Calculated properties

Crystal, System, Theory, Remark, Principal ⁴³Ca hyperfine value (smallest in size) [MHz], Principal ⁴³Ca hyperfine value (middle in size) [MHz], Principal ⁴³Ca hyperfine value (largest in size) [MHz]
corundum (alumina), "carbon-for-aluminum substitution paired with a calcium-for-aluminum substitution, charge -1, spin 1/2, about C1 symmetry, nucleus: Ca with 6 O at 2.06 to 2.37 Å, part of the defect, 3.18 Å from the atom with the most spin", HSE, the isotropic part lacks core polarization, -1.32, -1.34, -2.45